Calculated properties

With a mean-field microkinetic model on r2SCAN+rVV10//rev-vdW-DF2 (worse than guessing on published processes), we obtain for HfN thermal ALD with alternating HfF$_{4}$ and (CH$_{3}$)$_{3}$CNH$_{2}$ pulses, HfF$_{4}$ first, on HfN(100) with mixed Hf–N termination (doses: 10 Pa for 2 s then 100 Pa for 10 s, with 5 s purges) (remark: this model missed its lab check; the model lacks some of a nitride's states, so a lack of growth may be false; no growth of HfN; that may be false, as this functional puts deposition too far uphill) a net growth per cycle (GPC) of Hf at 100 °C of 0.00 atoms/nm², a net growth per cycle (GPC) of N at 100 °C of 0.00 atoms/nm², a net growth per cycle (GPC) of Hf at 200 °C of 0.00 atoms/nm², a net growth per cycle (GPC) of N at 200 °C of 0.00 atoms/nm², a net growth per cycle (GPC) of Hf at 300 °C of 0.00 atoms/nm² and a net growth per cycle (GPC) of N at 300 °C of 0.00 atoms/nm².

With ωB97X-D3(BJ), we obtain for the gas-phase reaction Mo(MeCp)(CO)(NO) + SiH3NHSiH3 → MoH(N(SiH3)2)(MeCp)(CO)(NO) (second reactant: a molecular model of an imide bridge; surface modeled: silicon nitride) (remark: the path may end in a higher isomer of the product) a H···N distance for the cleaved bond in the product of 3.57 Å, a Mayer bond index for the cleaved H-N bond in the product of 0.00, a length of the new molybdenum–hydrogen bond in the reaction product of 1.69 Å, a Mayer bond order of the new Mo-H bond in the product of 0.76, a length of the new molybdenum–nitrogen bond in the reaction product of 2.11 Å and a Mayer bond order of the new Mo-N bond in the product of 0.72.

With RPBE//r2SCAN+rVV10, we obtain for the reaction Ti(acnac)* + Hacnac(g) → Ti(acnac)2* + H* (on O) (acnac = 4-iminopent-2-en-2-olate) at a top Ti atom (originally bonded to 5 O) on bare anatase TiO$_{2}$(101) (1.55 nm² cell) (remark: not checked against measurements; a state may be metastable; crowded by its periodic images; the last uptake includes an O atom's return to its site) a reaction energy of the ligand's uptake of 0.19 eV.

With ωB97M-V//ωB97X-D3(BJ), we obtain for the gas-phase silylation Ti(CH3)2Cp2 + SiH4 → Ti(SiH3)(CH3)Cp2 + CH4 (remark: not checked against measurements) a ΔH$_{r}$(T = 298 K) of -64.1 kJ/mol, a Δ$_{r}$G(100 °C, 1 bar) of -62.2 kJ/mol, a Δ$_{r}$G(200 °C, 1 bar) of -61.6 kJ/mol, a Δ$_{r}$G(300 °C, 1 bar) of -60.9 kJ/mol and a Δ$_{r}$G(400 °C, 1 bar) of -60.2 kJ/mol.

With ωB97X-D3(BJ), we obtain for the reactant complex of the gas-phase protolysis IrF6 + CH3SH → Ir(CH3S)F5 + HF (quartet) an entropy with respect to the infinitely separated reactants (298 K, 1 bar) of -124.8 J/(mol K), a length of the additional F-S bond between the two reactants of 2.35 Å, a bond order (Mayer) of the additional F···S bonding interaction between the reactants of 0.20, a Hirshfeld fragment charge (first reactant) of -0.55 e and a sum of atomic spin populations over the first reactant of 2.14.

With DD-RSH-CAM, we obtain for a nickel interstitial defect (Ni$_\text{i}$) in monoclinic Al$_{7}$BN$_{8}$ (Cm, No. 8) (an ordered alloy) (remark: a lower state may be missing; this method missed its lab check on levels) an emission bandwidth at room temperature for hole capture by a center of charge 0 of 0.66 eV.

Calculations on a single Al adatom on Mg(0001) with r2SCAN+rVV10 yield an adatom–Mg bond length (shortest) at the lowest-barrier diffusion transition state of 2.87 Å, a perpendicular height at the transition state for the most favourable hop, referenced to the clean surface's highest atom of 2.15 Å and a magnitude of the Hirshfeld atomic spin population N↑ − N↓ of the adatom at the easiest hop's saddle point of 0.00 Bohr magnetons.

Calculations on wet HF$_{2}$⁻ etch of the Si-C bond in SiF$_{3}$-CH=CH$_{2}$ (cluster model of low-k film, as-made or plasma-exposed) (3 further explicit waters, etchant at 1 mol/L, associative path) with ωB97M-V/C-PCM//B3LYP-D4 (remark: this method missed its lab check; no saddle was found, so a constrained structure stands in for it) yield a Gibbs free energy change at 25 °C from the separated reactants to transition state 1 (Si-F bond-forming step) of 34.0 kJ/mol.

With DFT-r2SCAN, we obtain for diffusion of the interstitial B along the Σ5 (310)[001] symmetric tilt grain boundary in L12 Al3Sc (remark: not checked against measurements) a defect segregation energy, E$_{seg}$, from the Al$_{3}$Sc bulk to the boundary (negative for attraction) of -1.05 eV.

With harmonic transition-state theory on rev-vdW-DF2, we obtain for the reaction Ir(C2H4)2(acac)* → Ir(C2H4)2* + acac* on Ir(211) precovered with 2.2 Si per nm² (1.82 nm² cell, acac: acetylacetonate) (remark: this method missed its lab check on clean surfaces' barriers; an adsorbed state may be short-lived; may be too fast, as any rise to the separated fragments isn't counted) a log10 of the forward rate constant in s⁻¹ at 200 °C of 7.9, a log10 of the forward rate constant in s⁻¹ at 300 °C of 8.9 and a log10 of the forward rate constant in s⁻¹ at 400 °C of 9.5.

Calculations on α-Ga2O3 (R-3c) with Nb on 3.12% of the Ga sites (1.3×10²¹ cm⁻³) (periodic array of neutral dopants, at the undoped r2SCAN lattice, no spin-orbit coupling) with LAK on r2SCAN geometries (remark: not checked against measurements) yield a v$_{doped}$/v$_{undoped}$ (conduction band velocity, supercell folding corrected, at the filling level for one electron per dopant) of 0.98, an unfolded conduction band (CB) weight at the Fermi level for an electron density equal to the dopant density of 95 %, a Nb character of the conduction band at the Fermi level corresponding to one electron per dopant of 1.6 % and a replaced-atom character of the undoped conduction band at the energy corresponding to a filling of one electron per dopant of 1.7 %.

Calculations on a defect pair of a hydrogen interstitial defect and lithium replacing gallium (H$_\text{i}$–Li$_\text{Ga}$) in wurtzite GaN (P6$_{3}$mc, No. 186) (charge 0, spin 1/2, about Cs symmetry, nucleus: Ga with 4 N at 1.93 to 1.98 Å and 1 Li at 2.69 Å, 1.98 Å from the atom with the most spin) with DFT-HSE06 yield a nuclear quadrupole coupling constant (NQCC) of gallium-69 of 21.6 MHz, an EFG asymmetry parameter η of 0.05, a local spin population from Voronoi analysis of -0.004 electrons, an integrated s spin density inside the atomic PAW sphere of -0.005 electrons, a site-projected net spin of p character (PAW sphere) of -0.009 electrons and a d contribution to the site's PAW-sphere spin magnetisation of 0.010 electrons.

With ωB97X-D3(BJ), we obtain for an intermediate of the gas-phase ligand exchange Rh(EtCp)(CO)2 + AlCl3 → RhCl(CO)2 + Al(EtCp)Cl2 (singlet, with both the old and the new bonds) a r(Rh–C) of the scissile bond of 2.40 Å, a Mayer bond index of the Rh-C bond that the reaction cleaves of 0.70, a r(Al–Cl) of the scissile bond of 2.22 Å, a Mayer bond index of the Al-Cl bond that the reaction cleaves of 0.72, a r(Rh–Cl) for the bond made in the reaction of 2.41 Å and a Mayer bond order (MBO) of the Rh–Cl bond created during the reaction of 0.48.

With r2SCAN+rVV10, we obtain for adsorbed HBr on the hydroxylated (001) surface of monoclinic ZrO$_{2}$, with 7.5 bridging OH groups per nm² (coverage 0.93 per nm², reacted: split into Br (on Zr) and H (on O), 1 Br-H bond opened) (remark: not checked against measurements; other products may be lower) an energy change on reactive adsorption of the gas-phase molecule (negative if exothermic) of -1.62 eV.

With HSE06-D3(BJ)//r2SCAN+rVV10, we obtain for the etch step (*Ge)2(*GeH)Ge(SH) + HCl(g) → (*Ge)2(*GeH)GeCl + H2S(g) (HCl replacing SH) on slab of Ge(100)-(2×1) with one SH and one H bonded to every dimer, SH lining one side of the row and H the other (at the Ge that starts bonded to S at 2.27, Ge at 2.45, Ge at 2.46 and Ge at 2.51 Å, whose 2.27 Å bond breaks, 1.28 nm² cell) (remark: its k-points omit Γ, so the gap may be too wide) a calculated thin-slab energy gap before the reaction step, taking surface states into account of 1.73 eV, a HOMO level of the slab before the etch step (E$_{vac}$ = 0) of -5.61 eV, a lowest unoccupied level of the slab relative to the vacuum level before reaction of -3.87 eV, a calculated energy gap E$_{g}$ of the thin slab with its surface states at the transition state of 1.55 eV, a calculated E$_{g}$ (thin slab with surface states, after the step, any gaseous product desorbed) of 1.75 eV and a vacuum-aligned highest occupied level of the product slab, free of gaseous products of -5.70 eV.

With DFT-r2SCAN, we obtain for a defect pair of a substitutional carbon atom and a substitutional carbon atom (C$_\text{Si}$–C$_\text{Si}$) in Si-I (net spin 0 μB at charge 0 and 1 μB at charge -1) (remark: the spin is unsure; may be a broken-symmetry spin state; the pair isn't bound at some charges; such values missed their lab check) an emission bandwidth at 0 K for electron capture by a center of charge 0 of 0.10 eV and an emission bandwidth at 0 K for hole capture by a center of charge -1 of 0.10 eV.